Calculations on the hafnium titanium phosphide HfTi2P in Cmcm with r2SCAN meta-GGA yield an unscreened plasma frequency of 2.79 eV, a Fermi velocity vF (rms) of 2.64 ×10⁵ m/s, an electrical resistivity times electron MFP of 18.4 ×10⁻¹⁶ Ω m², a minimum unscreened plasma frequency of 2.14 eV, a maximum Drude plasma frequency of 3.69 eV and a product of bulk resistivity and mean free path (ρ0λ) along the optimal axis of 11.3 ×10⁻¹⁶ Ω m².
With r2SCAN meta-GGA, we obtain for intermetallic ScAu2Zn in Fm-3m an enthalpy of formation of -0.64 eV per atom.
With r2SCAN meta-GGA, we obtain for MgGaO(BO3) in Pnma an energy offset between the first and second valence bands of 0.00 eV.
With r2SCAN meta-GGA, we obtain for dolomite-type BaTi(BO3)2 an energy offset between the first and second valence bands of 0.23 eV.
With r2SCAN meta-GGA, we obtain for intermetallic Ir2In2Ga in Ibam an interband ε2 at 0.5 eV of 57, an interband ε2 at 0.75 eV of 43, an interband ε2 at 1 eV of 24, an interband ε2 at 1.25 eV of 16, an interband ε2 at 1.5 eV of 13 and an interband ε2 at 2 eV of 14.
With r2SCAN meta-GGA, we obtain for intermetallic Zr2In3 in P4/m a reflectance at 450 nm of 52 %, a reflectance at 550 nm of 51 %, a reflectance at 633 nm of 51 % and a reflectance at 650 nm of 52 %.
Calculations on the copper manganese oxide CuMn2O4 in Imma with r²SCAN+U yield a mh* along c of 1.2 m0, a m*h,a of 4.4 m0 and a b-axis hole effective mass of 5.5 m0.
With r2SCAN meta-GGA, we obtain for MgPd3Au3 in P63/m an interband ε2 averaged over 800–2500 nm of 40.